Calculated properties

Pt2TaMg (Fm-3m) / HSE06 / mean density of states in a window of roughly ±0.2 eV centred on E_F 0.516 states/eV per atom / mean Fermi speed 6.267 10⁵ m/s
Hf4WN4 (I4/m), +3.6% biaxial strain in the (100) plane / OFR2 / mean density of states in a window of roughly ±0.2 eV centred on E_F 0.203 states/eV per atom
Mo2TiHfSi4 (Pmm2), at 3 GPa / r2SCAN+rVV10 / mean density of states in a window of roughly ±0.2 eV centred on E_F 0.409 states/eV per atom
ZnY2Si (P4/mmm) / r²SCAN (remark: doubtful) / mean density of states in a window of roughly ±0.2 eV centred on E_F 0.420 states/eV per atom